Simulation summary

Task: estimate the HSE06 on r2SCAN geometries result for a Zn atom (bonded to 5 O; to 4 O without the defect; 2.62 Å from the defect) at an O vacancy holding two H (charge 0; as two H on metals; the missing O was bonded to 1 Ga and 3 Zn; nearest metals Zn at 2.0 Å, Zn at 2.1 Å, Ga at 2.6 Å, Zn at 2.8 Å and Zn at 3.3 Å) in amorphous In-Ga-Zn oxide (In:Ga:Zn = 1:3:6) (remark: such values missed their lab check; a learned potential made the glass).
Answer: quadrupole coupling C_Q of ⁶⁷Zn -31.3 MHz

Q: What does CCSD(T)//ωB97X-D3(BJ) give for the gas-phase dissociative ionization e⁻ + SnH2Et → SnHEt + H⁺ + 2 e⁻ (remark: not checked against measurements)?
A: The thermochemical threshold energy at 0 K is 15.60 eV.

Q: What does r2SCAN + spin-orbit coupling give for Ba2Bi (I4/mmm) (r2SCAN lattice parameters and atomic positions) (remark: without dispersion, so weakly bound layers or chains may lie too far apart)?
A: The product ρλ of resistivity and mean free path (constant mean free path, along a) is 43.2 ×10⁻¹⁶ Ω m², the product ρλ of resistivity and mean free path (constant mean free path, along c) is 639 ×10⁻¹⁶ Ω m² and the product ρλ of resistivity and mean free path (constant mean free path, from the conductivity's mean over directions) is 62.7 ×10⁻¹⁶ Ω m².

Q: What does GGA-PBEsol give for the band of the antisymmetric C-H stretch of CH3 bonded to C (4 modes per cell) at the reacting site after the step N-H* + Hf(MeCp)2Me(OMe) → N-Hf(MeCp)2(OMe)* + CH4 on NH2/NH-terminated β-Si3N4(0001) (6.0 NH2 nm⁻², 6.0 NH nm⁻²) (lateral cell size 1.5 nm²) (remark: such values missed their lab check in r2SCAN+rVV10; the product may have lower forms)?
A: The harmonic wavenumber (intensity-weighted mean) is 3020 cm-1.

Q: What does GGA-PBEsol give for tantalum at the Σ19 (116)[1-10] symmetric tilt boundary of body-centered cubic Mo (1 solute atom per 0.61 nm²) (remark: only its sign in r2SCAN was checked against measurements)?
A: The Rice-Wang change in the work of separation per solute atom (negative if embrittling) (solute at its most stable site on either fracture surface) is 0.34 eV.

Task: estimate the transition-state theory on rev-vdW-DF2//r2SCAN+rVV10 result for the reaction Ru(dmbd)(CO)3 → Ru(dmbd)(CO)2* + CO (Ru(dmbd)(CO)3 = tricarbonyl(2,3-dimethylbutadiene)ruthenium) at a full inhibitor layer of trimethoxy(propyl)silane (bound by Si(nPr)(OMe)3 + H* → SiC5H13O2* + CH4O; 2.8 per nm²) on OH-terminated amorphous SiO2 (4.1 OH nm⁻²) (1.45 nm² supercell, gas pressure 10 Pa) (remark: not checked against measurements; from a constrained structure, not a true saddle; one patch of a glass that a learned potential made; the slab has a lower form; with estimated vibrations).
Answer: log10 of the rate constant of the reaction from the adsorbed state in s⁻¹ (250 °C) -38.9

Q: What does ωB97M-V//PBE0-D3(BJ) give for the gas-phase reaction SiI3N(CH3)2 → SiI3NCH3 + CH3 (remark: not checked against measurements; a structure keeps a stray imaginary mode)?
A: The reaction enthalpy at 298 K is 359.8 kJ/mol.

Task: estimate the optB88-vdW//rev-vdW-DF2 result for the carbon-depositing step CCHCHCC* → CHCHCC* + C* on mixed aluminum/iridium-terminated IrAl(110) (remark: the same calculation in rev-vdW-DF2 missed its lab check; the barrier may be too low, as DFT didn't follow the whole path).
Answer: activation barrier from the adsorbed reactant 1.85 eV

Task: estimate the r2SCAN+rVV10 result for the reaction Si-H* + Si(nPr)(OMe)3 → Si-Si(nPr)(OMe)2* + MeOH (ligand exchange on a hydrogen-ended surface) on silicon (100)-(2×1) surface, dimer dangling bonds each saturated by one H (1.18 nm² slab cell).
Answer: H-O distance at the transition state (a bond that the reaction forms) 0.99 Å, Si-Si distance at the transition state (a bond that the reaction forms) 2.93 Å, Si-H distance at the transition state (a bond that the reaction breaks) 2.27 Å, Si-O distance at the transition state (a bond that the reaction breaks) 1.81 Å and lower bound on the transition state's imaginary frequency 82 cm-1

Q: What does r²SCAN give for L10 PtCd (remark: not checked against measurements)?
A: The electron-phonon coupling constant λ is 0.163, the transport electron-phonon coupling constant λ_tr (along a) is 0.182, the transport electron-phonon coupling constant λ_tr (along c) is 0.161 and the logarithmic average phonon energy ω_log is 9.56 meV.

Q: What does r²SCAN give for an O atom (bonded to 2 In and 2 Zn; 2.39 Å from the defect) at an O vacancy holding one H (charge +1; as H on metal; the missing O was bonded to 2 In and 1 Zn; nearest metals In at 2.1 Å, In at 2.1 Å, Zn at 2.3 Å, Ga at 2.9 Å and Zn at 3.1 Å) in amorphous InGaZnO4 (remark: such values missed their lab check; a learned potential made the glass; the structure isn't a minimum in HSE06)?
A: The quadrupole coupling C_Q of ¹⁷O is 2.43 MHz and the field-gradient asymmetry η is 0.21.

Task: estimate the LC-ωPBE-D3(BJ)/SMD//B3LYP-D4 with no outer waters result for the aqueous equilibrium [Si(C2O4)(OH)4]²⁻ + C2H2O4 ⇌ [Si(C2O4)2(OH)2]²⁻ + 2 H2O (ligand, in any protonation state: oxalate) (remark: not checked against measurements, and ωB97M-V/SMD's mean absolute error on binding constants is 8.1 log units).
Answer: log10 of the equilibrium constant at 25 °C 19.8

Task: estimate the r²SCAN result for TiN (Fm-3m) (constant hydrostatic P = 8 GPa, tension ∥ [111], other σ_ij relaxed, σ and ε referenced to the state under P alone) (remark: past the first instability in r2SCAN).
Answer: true tensile stress (at 20% tensile strain) 82.0 GPa, true tensile stress (at 22.5% tensile strain) 89.7 GPa, true tensile stress (at 25% tensile strain) 96.6 GPa, true tensile stress (at 27.5% tensile strain) 102.9 GPa, true tensile stress (at 30% tensile strain) 108.5 GPa and true tensile stress (at 32.5% tensile strain) 113.3 GPa

Q: What does RPBE on r2SCAN geometries give for substitutional tungsten on an nickel site in a-Ni50Ta50 (average over sites) (remark: not checked against measurements; a learned potential made the glass; only 2 sites gave a value; sites were chosen for an easy hop of the host's atom)?
A: The binding energy to a neighbouring Ni vacancy (positive if they attract) is 0.18 eV.

Task: estimate the rev-vdW-DF2 result for SiH4 on Cl-precovered Rh(111) (6.0 Cl/nm²) (simulation cell of 1.01 nm² in the surface plane) (remark: this method missed its lab check on clean surfaces; a pose with a barely broken bond is lower; an adsorbed state may be short-lived; it may split as it lands).
Answer: adsorption energy (negative if bound) -1.40 eV

Q: What does PBEsol on HSE06 geometries give for the La-H pair (La_Hf–H_i) in monoclinic HfO2 (P2_1/c) (spin-1/2 center with charge +1 and roughly C1 symmetry)?
A: The net spin on all the H atoms is 0.00 electrons, the net spin on all the Hf atoms is -0.01 electrons, the net spin on all the La atoms is 0.03 electrons and the net spin on all the O atoms is 0.99 electrons.

Q: What does r2SCAN with HSE06 band edges + a polaron self-interaction correction give for a La-on-Zr substitution in baddeleyite (ZrO2) (remark: less sure for a partly filled d or f shell; a charge may not be stable; the host's gap may be too narrow; this method missed its lab check)?
A: The transition level above valence band (+1/0) is 0.76 eV, the transition level below conduction band (+1/0) is 4.45 eV, the transition level above valence band (0/-1) is 0.95 eV and the transition level below conduction band (0/-1) is 4.26 eV.

Q: What does r2SCAN+rVV10 give for the reaction F(g) → F(surface) on germanium (100) surface, initially bare with p(2×2) buckled dimers, with 9.4 × 10¹⁴ F atoms/cm² adsorbed (lateral cell area of 1.28 nm²) (remark: this method missed its lab check on metals; a rebuilt layer, which a real surface needn't reach)?
A: The mean reaction energy (from zero up to this coverage) is -4.52 eV.

Task: estimate the r2SCAN+rVV10 with PBEsol's Born charges and ε∞ result for rutile TiO2 with 1 Al for Ti and 1 Ta for Ti in 16 formula units (lowest arrangement found, stress-free, space group Fmmm, the ideal rutile cell's axes a ≤ b, single domain at 0 K and fixed strain) (remark: this method missed its lab check; undoped rutile TiO2 comes out much too soft).
Answer: permittivity between fields of ±1 MV/cm (along c) 213, polarization induced by 1 MV/cm (along c) 18.79 μC/cm² and energy density stored at 1 MV/cm (along c) 8.69 J/cm³

Task: estimate the r2SCAN-D4//ωB97X-D3(BJ) result for the dipolar dissociation (DD) channel e⁻ + GeBrI2 → Br⁻ + [GeI2]⁺ + e⁻ (gas phase) (remark: not checked against measurements).
Answer: thermochemical threshold energy at 0 K 7.35 eV

Task: estimate the r2SCAN on r2SCAN+rVV10 geometries result for a surface Cu atom (bonded to 2 Cl and 8 Cu; 1.7 Å below the surface's top heavy atom; one of 16 alike) of Cu(100), with half a layer of Cl in fourfold hollows (c(2×2)).
Answer: Bader charge of Cu (ground state) 0.25 e and Bader charge of Cu (with the core hole, counting its charge) 0.76 e

Task: estimate the RPBE result for Al (Fm-3m) (under uniaxial tension along [100], all other stress components relaxed) (remark: past the first instability in r2SCAN).
Answer: true tensile stress (at 20% tensile strain) 9.63 GPa, true tensile stress (at 22.5% tensile strain) 10.4 GPa, true tensile stress (at 25% tensile strain) 11.0 GPa, true tensile stress (at 27.5% tensile strain) 11.4 GPa, true tensile stress (at 30% tensile strain) 11.7 GPa and true tensile stress (at 32.5% tensile strain) 11.8 GPa

Task: estimate the PBE0-D3(BJ) result for the gas-phase reaction cyclo[CH2CH2CH2CH2CH2] → cyclo[CH2CH2CH2CHCH] + H2 (remark: not checked against measurements).
Answer: reaction enthalpy at 298 K 125.6 kJ/mol and reaction entropy at 298 K and 1 bar 135 J/(mol K)

Task: estimate the LAK on r2SCAN geometries result for an In atom (with a share of the trapped electrons; neighbours O at 2.14, 2.19, 2.41 and 2.44 Å; nearest metal Ga at 2.98 Å; 1.62 Å from the defect) at an O vacancy (charge 0; the missing O was bonded to 1 In and 2 Ga; nearest metals In at 1.6 Å, Ga at 1.7 Å, Ga at 2.9 Å, In at 3.1 Å and Zn at 3.4 Å) in amorphous In-Ga-Zn oxide (In:Ga:Zn = 1:2:1) (remark: such values missed their lab check, which had only other elements; a learned potential made the glass; includes a lasting rearrangement of the glass; the sign means little, as η is near 1).
Answer: quadrupole coupling C_Q of ¹¹⁵In -358 MHz and field-gradient asymmetry η 0.99

Q: What does r²SCAN give for the V_Au–O complex in AuAl2 (Fm-3m) (remark: not checked against measurements)?
A: The log10 of the vacancies per host atom needed to trap half of the O (100 °C) is -27.7, the log10 of the vacancies per host atom needed to trap half of the O (400 °C) is -15.6 and the log10 of the vacancies per host atom needed to trap half of the O (800 °C) is -9.9.

Task: estimate the rev-vdW-DF2 result for surface decomposition of SiH2F* to SiHF* + H* on the Si termination of Mo5Si3(110) (remark: the barrier may be too low, as DFT didn't follow the whole path).
Answer: Si-H distance in the transition state (breaking bond) 1.82 Å, magnitude of the transition state's imaginary frequency (rigid slab) 71 cm-1, net Bader charge on the adsorbate in the transition state -0.20 e and zero-point correction to the forward barrier -0.06 eV

Task: estimate the DLPNO-CCSD(T)/CBS//B3LYP-D4 plus ωB97M-V/SMD solvation result for the aqueous cleavage of the Si-Ge bond of SiF3-GeH3 (a cluster model of SiGe) by F⁻ (3 further explicit waters, etchant at 1 mol/L, associative path) (remark: this method missed its lab check; no saddle was found, so a constrained structure stands in for it; in ωB97M-V/SMD it lies below a neighboring minimum, so is no barrier from that side).
Answer: Gibbs energy of the first transition state relative to the separated reactants (Si-F forms, 25 °C) 33.4 kJ/mol

Task: estimate the PBE0-D3(BJ) result for gaseous WO(OMe)4.
Answer: dipole moment 2.42 D, HOMO energy -8.06 eV, theoretical HOMO-LUMO gap 6.06 eV, zero-point energy 450.4 kJ/mol, standard entropy at 298 K 523 J/(mol K) and harmonic wavenumber of the strongest infrared band 567 cm-1

Q: What does ωB97M-V/SMD//B3LYP-D4 give for water attack in the aqueous phase that breaks the Si–Si bond of Si(OH)2-Si on a (100)-type edge of a ten-atom silicon cage passivated with hydrogen (competing direct path, no adduct formed, not the lowest path found, 3 extra explicit waters, pure water) (remark: this method missed its lab check)?
A: The Gibbs energy barrier at 25 °C (largest rise from the reactants or any minimum reached first) is 73.0 kJ/mol.

Task: estimate the r2SCAN+rVV10 result for MeOH adsorbed on bare NiSi(010), in the setting Pnma, whose b is the shortest axis (intact molecule, surface coverage 0.89 nm^-2) (remark: not checked against measurements; the thin slab distorts; the surface is metastable, as it has a lower form).
Answer: adsorption energy (negative if bound) -1.11 eV

Q: What does HSE06 + Boltzmann transport with a constant mean free path give for NaCl-type SnSb (r2SCAN lattice parameters and atomic positions) (remark: the same calculation in r2SCAN missed its lab check; without dispersion, so weakly bound layers or chains may lie too far apart)?
A: The ordinary weak-field Hall coefficient at 295 K (negative if electron-like) is -1.32 ×10⁻¹⁰ m³/C.

Task: estimate the harmonic transition-state theory on rev-vdW-DF2 result for the reaction Ti(CH3CH(CH3)O)* → Ti* + CH3CH(CH3)O* on Al-terminated γ-TiAl(110) (remark: this method missed its lab check on barriers).
Answer: log10 of the forward rate constant in s⁻¹ (200 °C) 1.7, log10 of the forward rate constant in s⁻¹ (300 °C) 3.6, log10 of the forward rate constant in s⁻¹ (400 °C) 5.0 and log10 of the backward rate constant in s⁻¹ (300 °C, per site at unit coverages) 9.2